First-principles data

compound & theory & result \\
\hline
H3Ge–Cl bond insertion by SiFCl & OrbMol (a learned potential, on PBE0 structures) & binding energy Eb of the complex 22.39 kJ mol⁻¹; insertion activation energy ΔE‡ 43.50 kJ mol⁻¹; ΔEr -163.96 kJ mol⁻¹ \\
H3Ge–Cl bond insertion by AlCl & CCSD(T) at the basis limit & binding energy Eb of the complex 16.14 kJ mol⁻¹; insertion activation energy ΔE‡ 56.96 kJ mol⁻¹; ΔEr -183.48 kJ mol⁻¹ \\
H3Ge–F bond insertion by AlF & CCSD(T) at the basis limit & binding energy Eb of the complex 25.86 kJ mol⁻¹; insertion activation energy ΔE‡ 14.87 kJ mol⁻¹; ΔEr -215.77 kJ mol⁻¹ \\
formation of H3Ge–AlF–NHSiH3 from AlF and H3Ge–NHSiH3 by insertion & CCSD(T) (PySCF, jul-cc-pV(D+d)Z) & binding energy Eb of the complex 26.54 kJ mol⁻¹; insertion activation energy ΔE‡ 55.54 kJ mol⁻¹; ΔEr -152.94 kJ mol⁻¹ \\
H3Si–Cl bond insertion by SiF(NH2) & OrbMol (a learned potential, on PBE0 structures) & binding energy Eb of the complex 8.49 kJ mol⁻¹; insertion activation energy ΔE‡ 60.48 kJ mol⁻¹; ΔEr -123.61 kJ mol⁻¹ \\
the insertion of SiH2 into H3Si-PH2 & OrbMol (a learned potential, on PBE0 structures) & binding energy Eb of the complex 88.60 kJ mol⁻¹; insertion activation energy ΔE‡ -1.99 kJ mol⁻¹; ΔEr -218.28 kJ mol⁻¹ \\
formation of H3Si–SiHF–PH2 from SiHF and H3Si–PH2 by insertion & ωB97M-V (PySCF, def2-TZVPD) & binding energy Eb of the complex 48.87 kJ mol⁻¹; insertion activation energy ΔE‡ 19.35 kJ mol⁻¹; ΔEr -178.64 kJ mol⁻¹ \\
formation of H3Si–CF(OH)–NH2 from CF(OH) and H3Si–NH2 by insertion & OrbMol (a learned potential, on PBE0 structures) & binding energy Eb of the complex -63.82 kJ mol⁻¹; insertion activation energy ΔE‡ 52.82 kJ mol⁻¹; ΔEr -121.40 kJ mol⁻¹ \\
ClH2Si–I bond insertion by AlH & MP2 (PySCF) & binding energy Eb of the complex 35.38 kJ mol⁻¹; insertion activation energy ΔE‡ 6.52 kJ mol⁻¹; ΔEr -187.51 kJ mol⁻¹ \\
formation of H3Sn–Sn(OH)2–NH2 from Sn(OH)2 and H3Sn–NH2 by insertion & OrbMol (a learned potential, on PBE0 structures) & binding energy Eb of the complex 96.25 kJ mol⁻¹; insertion activation energy ΔE‡ 64.48 kJ mol⁻¹; ΔEr 35.99 kJ mol⁻¹ \\
formation of H3Sn–AlF–PH2 from AlF and H3Sn–PH2 by insertion & ωB97M-V (PySCF) & binding energy Eb of the complex 13.06 kJ mol⁻¹; insertion activation energy ΔE‡ 84.94 kJ mol⁻¹; ΔEr -87.14 kJ mol⁻¹ \\
formation of H3Si–CF(OCH3)–PH2 from CF(OCH3) and H3Si–PH2 by insertion & CCSD(T) at the basis limit & binding energy Eb of the complex 8.92 kJ mol⁻¹; insertion activation energy ΔE‡ 60.98 kJ mol⁻¹; ΔEr -135.35 kJ mol⁻¹ \\
ClH2Si–F bond insertion by AlF & CCSD(T) at the basis limit & binding energy Eb of the complex 14.91 kJ mol⁻¹; insertion activation energy ΔE‡ 86.68 kJ mol⁻¹; ΔEr -92.05 kJ mol⁻¹ \\
the insertion of AlCl into H3SiH2Si-Cl & OrbMol (a learned potential, on PBE0 structures) & binding energy Eb of the complex 19.76 kJ mol⁻¹; insertion activation energy ΔE‡ 51.64 kJ mol⁻¹; ΔEr -134.90 kJ mol⁻¹ \\
ClH2Si–Cl bond insertion by B(CH3) & OrbMol (a learned potential, on PBE0 structures) & binding energy Eb of the complex 4.75 kJ mol⁻¹; ΔEr -288.39 kJ mol⁻¹ \\